Simulation summary

I4/mcm Ta5Si3(110) on R-3m Ba2NF(0001)
functional: r2SCAN+rVV10 with HSE06 band edges
remark: this method failed a lab check: a barrier's change between two metals on one substrate
n-SBH: 0.96 eV
p-SBH: 0.88 eV

Cmcm Zr3AlN(010) on C2/c Nb2O5(001)
functional: r2SCAN+rVV10
remark: this method failed a lab check: work of separation
interfacial work of separation: 3.21 J/m²

P4/nmm ZrSiS(001) on I4/mmm Ca4As2O(001)
functional: r2SCAN+rVV10 with HSE06 band edges
remark: this method failed a lab check: a barrier's change between two metals on one substrate
n-SBH: 1.60 eV
p-SBH: 0.26 eV

ZnSnAs$_{2}$ (100) on AlInAs$_{2}$ (001) [zincblende (100)], lattice match 3
functional: r2SCAN+rVV10
shortest cross-interface distance d$_{min}$: 2.42 angstrom

P42/nmc HfO2(001) on Fm-3m CaS(100)
functional: r2SCAN+rVV10
interfacial work of separation: 0.58 J/m²
shortest film–substrate distance: 2.52 angstrom
interface dipole potential step ΔV: 0.60 eV

NiAs$_{2}$/diamond (100) stack
functional: DFT-r2SCAN
interface energy: 2.99 J/m²

I41/amd Mo2N(101) on F-43m Li2AgSb(110)
functional: r2SCAN+rVV10 with HSE06 band edges
remark: this method failed a lab check: a barrier's change between two metals on one substrate
n-SBH: 0.98 eV
p-SBH: -0.31 eV

Ir (001)/V$_{2}$C (110) stack
functional: r2SCAN+rVV10
interface distance d$_{int}$: 1.71 angstrom

Ca$_{4}$As$_{2}$O (001)/CaSb$_{2}$O$_{6}$ (10-12)
functional: r2SCAN+rVV10 with HSE06 band edges
valence band offset of Ca$_{4}$As$_{2}$O with respect to CaSb$_{2}$O$_{6}$: 3.92 eV
conduction band offset of Ca$_{4}$As$_{2}$O with respect to CaSb$_{2}$O$_{6}$: 0.98 eV

Fm-3m La(111) on Fm-3m CeO2(111)
functional: r2SCAN+rVV10 with HSE06 band edges
remark: this method failed a lab check: a barrier's change between two metals on one substrate
n-SBH: 0.70 eV
p-SBH: 2.78 eV

amorphous HfO$_{2}$/Mo$_{3}$Ni interface
functional: DFT-r2SCAN
remark: a learned potential made the glass; this method failed a lab check: effective work function on HfO₂
effective workfunction Φ$_{eff}$: 3.989 eV

Ni (111)/GaPO$_{4}$ (01−12) stack
functional: r2SCAN+rVV10
remark: this method failed a lab check: a work of adhesion's change between two substrates
interfacial work of separation: 0.98 J/m²
metal–substrate work of adhesion W$_{a}$ (not exceeding 2σ_metal): 0.98 J/m²
wetting angle: 127 deg